| Compound | Symmetry | Case | Functional | Remark | Work function [eV] |
|---|---|---|---|---|---|
| (100) UPS surface | P4/nmm | 7.4 Å thick film | LDA+SOC | doubtful | 4.20 |
| PdNi3 | R-3m | (11-20) surface, 5.1 Å film | HSE06 | - | 4.18 |
| YTi2Ga2 | I4/mmm | (100) surface, 6.0 Å film | r²SCAN | - | 3.66 |
| (0001) AsTe2 surface | P-3m1 | 10.9 Å thick film | GGA-PBEsol | - | 5.12 |
| (010) Hf3Sc2YN6 surface | C2/m | 14.4 Å thick film | r2SCAN+D3(BJ)+SOC | - | 2.63 |
| Y2GaSi2 | - | (100) film, about 8 Å thick (on the ordered crystal's own axes), with La for the outermost Y | HSE06 | - | 2.91 |
| (110) CuPd8 surface | I4/mmm | 5.8 Å thick film | HSE06 | - | 5.08 |
| (10-10) GaAg2PdY4 surface | R-3m | 4.3 Å thick film | HISS | - | 3.08 |
| ordered WSe0.5Te1.5 | - | two-dimensional structure | HSE06 | doubtful | 4.49 |
| Ta3W2C5 | Immm | (010) surface, 8.8 Å film | r2SCAN+SOC | - | 3.85 |
| Al2CuAg3 | - | (110) slab, approximately 9 Å thick, indexed in the ordered unit cell, with Ir on the outermost Ag sites | HISS | - | 4.71 |
| (0001) SnCu3 surface | P63/mmc | 4.2 Å thick film | GGA-PBEsol | - | 4.47 |
| La3In2Ga2 | C2/m | (010) surface, 10.4 Å film | optB88-vdW | - | 3.24 |
| (11-20) Ti2GeN surface | R-3m | 7.5 Å thick film | r2SCAN+SOC | - | 3.37 |
| V2MoMn | F-43m | (110) surface, 6.2 Å film | WC | - | 4.44 |
| (100) Ag5Pd surface | Cmmm | 6.1 Å thick film | r2SCAN+SOC | - | 4.35 |